1. Zn4AgAu5(110) surface in P4/mmm, 8.6 Å film: LDA (remark: doubtful: it includes the strain energy of another functional's geometry) surface energy 1.61 J/m²